First-principles data

Compound  Space group  Case  Method  Remark  Result
the reaction SiHN(CH3)2* → SiN(CH3)2* + H* on Si-terminated tetragonal WSi2(112)  -  -  optB88-vdW//rev-vdW-DF2  not checked against measurements; the surface itself rearranges  reaction energy E_rxn, non-interacting separate adsorbates -0.09 eV
wurtzite aluminium nitride  -  vacant aluminum site neighboring oxygen on the nitrogen site, charge 0, spin 1, about Cs symmetry, nucleus: Al with 4 N at 1.87 to 1.89 Å, 1.87 Å from the atom with the most spin, mean of 2 alike, the lower in isotropic coupling's size of 2 such  r²SCAN on HSE06 geometries  the sign means little, as η is near 1  aluminum-27 nuclear quadrupole coupling eQV_zz/h 2.51 MHz
CHCHCHCHC(ads) → CHCHCHC(ads) + CH(ads) on TiSi(210) (Si termination, cell axes b < c < a)  -  -  RPBE//rev-vdW-DF2  the barrier may be too low, as DFT didn't follow the whole path  E_TS − E_IS, with the adsorbed reactant as initial state 1.28 eV
La2Ni2Zn  Immm, #71  relaxed using the r2SCAN functional, a the shortest axis and c the longest  r²SCAN with spin–orbit coupling  -  Fermi velocity averaged over the Fermi surface 3.68 ×10⁵ m/s
H interstitial in an amorphous Ga-Zn mixed oxide (Ga:Zn = 5:1 by moles of metal)  -  sample-averaged value  r²SCAN + transition-state theory  a learned potential made the glass; the activation energy is too high, to judge by measurements  base-10 logarithm of the defect diffusivity in cm²/s at 100 °C, Fermi energy at the conduction band edge, with trapping at charge -1 -18.6; base-10 logarithm of the defect diffusivity in cm²/s at 200 °C, Fermi energy at the conduction band edge, with trapping at charge -1 -15.0; base-10 logarithm of the defect diffusivity in cm²/s at 300 °C, Fermi energy at the conduction band edge, with trapping at charge -1 -12.6; base-10 logarithm of the defect diffusivity in cm²/s at 400 °C, Fermi energy at the conduction band edge, with trapping at charge -1 -10.9
ruthenium monoaluminide (RuAl)  Pm-3m, #221  freestanding 0.84 nm (110) film, thickness of 4 atomic planes  r²SCAN  this method missed its lab check on elements' work functions; magnetic here, unlike the bulk, perhaps spuriously  electron work function 4.78 eV
Al(CH3CH(CH2)CH3)2(CH3CH(CH3)O) adsorbed on Al-terminated Al3Ti(110)  -  -  detailed balance with unit sticking on r²SCAN+rVV10//rev-vdW-DF2  the same calculation in rev-vdW-DF2 missed its lab check on binding energies; some starts fell apart, so it may be short-lived  common logarithm of the desorption rate coefficient k_des in s⁻¹ at 200 °C -2.8; common logarithm of the desorption rate coefficient k_des in s⁻¹ at 300 °C 1.0; common logarithm of the desorption rate coefficient k_des in s⁻¹ at 400 °C 3.6
CsCl-type RhAl(110) / CsCl-type IrAl(110) junction  -  bottom → top, ε_max = 0.3%, close-packed rows ∥  GGA-PBEsol  the same calculation in r2SCAN missed its lab check; an idealized interface  adhesion work W_a of IrAl on underlying RhAl 4.24 J/m²
a-InGaZnO (In:Ga:Zn = 1:1:4)  -  In atom (with a share of the trapped electrons; neighbours O at 2.17, 2.20, 2.23, 2.27 and 2.57 Å; nearest metal Ga at 2.82 Å; 1.77 Å from the defect) at an O vacancy (charge 0; the missing O was bonded to 1 In, 1 Ga and 1 Zn; nearest metals Ga at 1.4 Å, In at 1.8 Å, Zn at 2.5 Å, In at 3.5 Å and In at 3.5 Å)  r²SCAN  not checked against measurements; a learned potential made the glass; with the core hole its sign may differ  initial-state chemical shift of the In 1s binding energy from its mean in the defect-free film 0.19 eV; In 1s BE shift (initial state only, same atom, defective minus pristine) 0.45 eV
bare wurtzite ZnO(10-10)  -  surface O atom (bonded to 3 Zn; level with the surface's top heavy atom; one of 8 alike)  r²SCAN on r²SCAN+rVV10 geometries  -  atoms-in-molecules (AIM) charge on O in the ground state -1.22 e; Q_Bader of O (final state, incl. core-hole charge) -0.76 e
third transition state in the aqueous cleavage of the Si-O bond of Si(OH)2-O in the ring Si(OH)2O(Si(OH)2O) (a cluster model of strained SiO2) by water (helped by H3PO4)  -  3 further explicit waters, etchant at 1 mol/L, associative path; at this point: Si-O breaks and H transfer  B3LYP-D4/C-PCM  -  d(Si–O) for the bond to the leaving group 2.089 Å; magnitude of the imaginary frequency ν‡ 197 cm-1
step in which adsorbed CH2CH and adsorbed O react to give adsorbed C2H2 and adsorbed OH on Ru(10-15)  -  -  RPBE//rev-vdW-DF2  not checked against measurements  reaction energy E_rxn, non-interacting separate adsorbates -0.27 eV